Computed values

C10H6N2O4Se2 (P21/c) / r2SCAN + SOC / spin splitting of the valence band: 0.00 meV / spin-splitting parameter α of the valence band: 0.00 eV Å / spin splitting Δ_CB: 0.00 meV / spin-splitting strength α in the conduction band: 0.00 eV Å
Ag2SnGeS4 (Ama2) / r2SCAN + SOC / spin splitting of the valence band: 6 meV / spin splitting Δ_CB: 24 meV